formula, case, method, remark, result
bare Ru(0001), "reaction Ru(acac)3 → Ru(acac)2* + acac* (Ru(acac)3 = tris(acetylacetonato)ruthenium) at a full inhibitor layer of butanethiol (bound by BuSH → C4H9S* + ½ H2; 5.7 per nm²), less one molecule per cell,, 1.57 nm² cell, gas at 10 Pa", transition-state theory on rev-vdW-DF2//r2SCAN+rVV10, "not checked against measurements; a structure isn't fully relaxed; a surface atom is drawn up, over an unknown barrier; from a constrained structure, not a true saddle; the final products' energy is unknown; with estimated vibrations", "log10(net TOF / s⁻¹) at 150 °C, without competing reactions -71.6; log10(net TOF / s⁻¹) at 250 °C, without competing reactions -59.3; log10(net TOF / s⁻¹) at 350 °C, without competing reactions -50.9"
bare TiN(100), "reaction RuO4 → RuO3* + O* at a full inhibitor layer of CF3COOH (bound by CF3COOH → C2O2F3* + ½ H2; 5.6 per nm²), 1.78 nm² cell, gas at 10 Pa", transition-state theory on optB88-vdW//r2SCAN+rVV10, "not checked against measurements; from a constrained structure, not a true saddle; its electronic state is in doubt; other bonds change too; the inhibitors move aside, over an unknown barrier; the product can fall back, so it assumes a further step that takes 1 s; the top is only an upper limit; the top may be a constrained point on the way into the layer; with estimated vibrations", "log10(net TOF / s⁻¹) at 250 °C, without competing reactions -18.7"
amorphous SiO2 with 4.1 OH per nm², "reaction [C4H12NSi]* + CoCp(CO)2 → [C4H12NSi]Co(C5H5)(CO)* + CO (CoCp(CO)2 = dicarbonyl(cyclopentadienyl)cobalt) at a full inhibitor layer of bis(dimethylamino)dimethylsilane (bound by SiMe2(NMe2)2 + H* → SiC4H12N* + C2H7N; 2.1 per nm²), less one molecule per cell,, 1.45 nm² cell, gas at 10 Pa", transition-state theory on ωB97M-V//r2SCAN+rVV10, not checked against measurements; its electronic state is in doubt; one patch of a glass that a learned potential made; the reference layer relaxed to a lower form; the slab has a lower form; with estimated vibrations, "log10(net TOF / s⁻¹) at 150 °C, without competing reactions -11.0; log10(net TOF / s⁻¹) at 250 °C, without competing reactions -8.9; log10(net TOF / s⁻¹) at 350 °C, without competing reactions -7.6"
clean (110) facet of W, "reaction WOCl4 → WOCl3* + Cl* at a full inhibitor layer of butanethiol (bound by BuSH → C4H9S* + ½ H2; 6.1 per nm²), less one molecule per cell,, 1.48 nm² supercell, gas pressure 10 Pa", transition-state theory on r2SCAN+rVV10, "not checked against measurements; a lower path may exist; from a constrained structure, not a true saddle; its electronic state is in doubt; the adsorbed precursor is ionized, so this holds only at about one per cell; the inhibitors move aside, over an unknown barrier; the product can fall back, so it assumes a further step that takes 1 s; the rate leaves out the wait in a deeper state, so may be far too fast; the reference layer relaxed to a lower form; the top may be a constrained point on the way into the layer; with estimated vibrations", "log10(net TOF / s⁻¹) at 250 °C, without competing reactions 4.1; log10(net TOF / s⁻¹) at 400 °C, without competing reactions 3.6; log10(net TOF / s⁻¹) at 550 °C, without competing reactions 0.7"
amorphous HfO2 with 6.7×10¹⁴ OH/cm², "reaction Hf(NMe2)4 → HfC8H24N4(H)* (in which the surface's O-H bond parts, with what it took from the surface in brackets; Hf(NMe2)4 = tetrakis(dimethylamido)hafnium) at a full inhibitor layer of 1-octanethiol (bound by OctSH + OH* → C8H17S* + H2O; 4.2 per nm²), less one molecule per cell,, 1.19 nm² supercell, gas pressure 10 Pa", transition-state theory on HSE06-D3(BJ)//r2SCAN+rVV10, "not checked against measurements; from a constrained structure, not a true saddle; one patch of a glass that a learned potential made; the product can fall back, so it assumes a further step that takes 1 s; the top may be a constrained point on the way into the layer; with estimated vibrations", "log10(net TOF / s⁻¹) at 150 °C, without competing reactions -5.8; log10(net TOF / s⁻¹) at 250 °C, without competing reactions -8.4; log10(net TOF / s⁻¹) at 350 °C, without competing reactions -10.4"
clean (111) facet of Cu, "reaction [CH3O3S]* + Ru(tmm)(CO)3 → [CH3O3S]Ru(tmm)(CO)2* + CO (Ru(tmm)(CO)3 = tricarbonyl(trimethylenemethane)ruthenium) at a full inhibitor layer of methanesulfonic acid (bound by MeSO3H → CH3SO3* + ½ H2; 5.4 per nm²), less one molecule per cell,, 1.48 nm² supercell, gas pressure 10 Pa", transition-state theory on optB88-vdW//r2SCAN+rVV10, not checked against measurements; the reference layer relaxed to a lower form; with estimated vibrations, "log10(net TOF / s⁻¹) at 150 °C, without competing reactions -13.4; log10(net TOF / s⁻¹) at 250 °C, without competing reactions -11.1; log10(net TOF / s⁻¹) at 350 °C, without competing reactions -9.4"